DFT results

| formula | space group | case | functional | remark | result |
|---|---|---|---|---|---|
| w-aluminum nitride | - | Si–vacancy defect pair (Si_Al–Va_N), Q = +1, S = 1/2, point group ~Cs | hybrid DFT (HSE06) | - | net unpaired spin on all aluminum atoms combined 0.38 electrons; net unpaired spin on all nitrogen atoms combined 0.28 electrons; net unpaired spin on all silicon atoms combined 0.34 electrons |
| Ta₃N₅ (tantalum(V) nitride) | Cmcm, #63 | Be atom occupying a Ta lattice site (Be_Ta), 8f position, CN = 6 (N), average neighbour distance 2.09 Å | r2SCAN with HSE06 band edges | a charge may not be stable | E_ZPL (hole capture, initial charge 0) 1.47 eV; Franck-Condon shift dFC for capture of a hole by a center of charge 0 0.69 eV; mean phonon energy Eph for capture of a hole by the 0 charge state 87 meV; Huang–Rhys factor (lower bound) for hole capture in the 0 charge state 7.9; crossing-point barrier for nonradiative multiphonon hole capture by the center in charge state 0 0.22 eV; emission linewidth at 300 K for hole capture by the 0 charge state 0.60 eV |
| A-type lanthanum oxide | - | C atom occupying an O lattice site (C_O), spin-polarized, total moment 1 μB at charge state +3 and 2 μB at charge state +2, not the lowest-energy structure but a metastable one at charge state +2 | DFT (r2SCAN) | one charge is never the lowest (negative U); the host also self-traps holes; from an extrapolated curve; such barriers missed their lab check, and real ones can be far lower | classical barrier for hole capture at charge state +2 (configuration-coordinate diagram) 1.71 eV; hole capture barrier from Marcus theory (initial charge state +2) 1.24 eV |
| an extra H atom in amorphous Ta4N | - | in one cell, at the highest saddle of the easiest endless path, with nearby atoms Ta 1.83, Ta 1.92, Ta 1.95 Å away | DFT (r2SCAN) | a learned potential made the glass | ν_imag of H, frozen host, lowest of three modes 452 1/cm; median of the three hydrogen vibration frequencies in the frozen-host approximation 1252 1/cm; highest of the three normal-mode frequencies of hydrogen in a rigid host 1891 1/cm |
| reaction Pt(CH3)2(CO)2* → Pt(CH3)(CO)2* + CH3* on Si-terminated PtSi(011) (axes b < a < c) precovered with 2.5 H per nm² | - | 1.58 nm² surface supercell | RPBE//rev-vdW-DF2 | - | saddle-point energy with respect to the gaseous reactant 0.17 eV; change in apparent activation energy relative to the clean surface, both measured from the gas phase -0.07 eV |
| amorphous indium-zinc oxide (1:3 In:Zn) | - | O atom (bonded to 1 In and 2 Zn; to 2 In and 2 Zn without the defect; 3.93 Å from the defect) at an O vacancy holding one H (charge -1; as H on metal; the missing O was bonded to 1 In and 3 Zn; nearest metals Zn at 1.3 Å, In at 2.0 Å, Zn at 2.1 Å, Zn at 2.3 Å and Zn at 3.1 Å) | DFT (r2SCAN) | not checked against measurements; a learned potential made the glass; it may ionize in a larger cell; metals trap two of the electrons, and in HSE06 such forms are almost never as stable as charge +1; without the cell's charged background, about 0.2 eV higher per unit of positive charge; with the core hole its sign may differ | O 1s binding energy shift in the initial-state approximation, relative to the O mean in the pristine film -0.14 eV; defect-induced initial-state shift in the O 1s binding energy of the same atom -0.45 eV |
| clean (111)-oriented Cu₂O surface | - | surface Cu atom (bonded to 2 H and O, and to Si of the adsorbate; 0.3 Å below the adsorbate-free surface's top heavy atom) beside reacted SiH3(NiPr2) (split into C6H16NSi (on Cu and O) and H (on Cu)), at a coverage of 0.81/nm² | r2SCAN on r2SCAN+rVV10 geometries | another termination may be more stable; the surface is metastable, as it has a lower form; includes a rearrangement of the slab; other products may be lower | net Bader charge of the copper atom in the ground state 0.43 e; Bader charge on Cu in the core-hole state, including the charge of the hole 0.98 e |
| clean Al(111) | - | ordered monolayer of the phosphonic acid C11H25O4P (R-PO(OH)2 → RPO3H* + ½ H2, R = 11-hydroxyundecyl), molecules packed at 4.15 per nm², 2 to a cell | BEEF-vdW on rev-vdW-DF2 geometries | this kind of calculation missed its lab check; such changes were mostly too negative; a thicker slab binds a little more weakly | work function shift ΔΦ on coating -1.78 eV |
| am-In₂O₃ | - | O atom (bonded to 3 In; 2.96 Å from the defect) at two interstitial H from a split H2 (charge 0; as one H on metal and a hydroxyl; the metals nearest to either H are In at 1.9 Å, In at 2.1 Å, In at 2.6 Å, In at 2.6 Å and In at 3.1 Å) | DFT (r2SCAN) | such values missed their lab check; a learned potential made the glass; includes a lasting rearrangement of the glass; the sign means little, as η is near 1 | ¹⁷O quadrupole coupling C_Q (eQV_zz/h) -4.73 MHz; EFG asymmetry parameter η 0.97 |
| Ge(100)-2×1 with each dimer capped by one OH and one H and all OH aligned along one side of the row | - | etch step (*Ge)2(*GeH)Ge(OH) + HF(g) + HF(g) → (*Ge)(*GeH)GeF(OH) + *GeH + HF(g) (HF breaking the Ge-Ge back bond, with a second HF as the proton's relay), at the Ge initially bonded to O at 1.80 Å and to Ge at 2.44, 2.45 and 2.52 Å, breaking its 2.44 Å bond, 1.28 nm² cell | RPBE//r2SCAN+rVV10 | r2SCAN+rVV10 missed its lab check on barriers; the relay never takes the proton | activation energy Ea with respect to the adsorbed reactant state 2.01 eV; transition-state energy relative to the separated reactants 1.06 eV; ΔE‡_rev (adsorbed products → TS) 0.96 eV |
| rutile GeO2 | P42/mnm | W on Ge's site, charge +1, 1 unpaired electron, no free-carrier scattering, 1e20 defects/cm³ | r2SCAN + T-matrix and Boltzmann transport | this method missed its lab check on dopants that give free carriers; the defect's scattering is probably a little low; leaves out scattering by the defect's spin or reorientation | κL (⊥ c, 300 K) 33.4 W/mK; lattice thermal conductivity along the c axis at 300 K 54.3 W/mK |
| WCl₅ on θ-TaN(0001), clean Ta-terminated slab | - | intact molecule, surface coverage 1.12 nm^-2 | r2SCAN+rVV10 | this method missed its lab check; partly dissociated, with a bond stretched by over 18%; the surface is metastable, as it has a lower form; at best metastable, as a reacted form is lower in r2SCAN+rVV10 | energy of adsorption, negative when adsorption is favorable -6.83 eV |